First-principles data

r2SCAN-D4//ωB97X-D3(BJ) gives gaseous TaHCp2 (remark: the singlet is spin-contaminated, so the true gap may be twice this; strong spin-orbit coupling is left out) a S–T gap (E_singlet − E_triplet) of 19.1 kJ mol⁻¹.
PW6B95-D3(BJ)//ωB97X-D3(BJ) gives gaseous RhOCl(CO) (remark: the singlet is spin-contaminated, so the true gap may be twice this) a S–T gap (E_singlet − E_triplet) of 26.1 kJ mol⁻¹.
PBE0-D3(BJ)//ωB97X-D3(BJ) predicts that gaseous Mo(CH3CH(CH3)O)Cl3 (remark: the singlet is spin-contaminated, so the true gap may be twice this) has a S–T gap (E_singlet − E_triplet) of 34.5 kJ mol⁻¹.
ωB97M-V//ωB97X-D3(BJ) predicts that gaseous Rh(SiH3)Cl2 has a S–T gap (E_singlet − E_triplet) of 14.3 kJ mol⁻¹.